First-principles data

bond-switching model of amorphous SiO<sub>2</sub> at normal density, one CH4 molecule, in the ring of 7 Si and 7 O forming one cell's limiting constriction, whose centre lies 2.22 Å from the nearest atom of the undistorted network, shortest contact 2.11 Å for H···O by r2SCAN on r2SCAN+rVV10 geometries (remark: not checked against measurements; the glass is a bond-switching model) -> permeation activation energy E<sub>P</sub> (maximum along the most favorable pathway through the glass, measured from the free gas) 1.99 eV, bottleneck energy of the easiest diffusion path through the glass, relative to the most stable site 2.08 eV